Cs2N3Br [P4/mbm] by revTPSS → volume 29 Å³ per atom
trigonal selenium [P3121], uniaxial strain ∥ [0001]: +1% by HSE06+D3(BJ) → computed electronic band gap 1.4 eV [expt.: unstrained Se (grey (trigonal), P3121): band gap = 1.8 eV]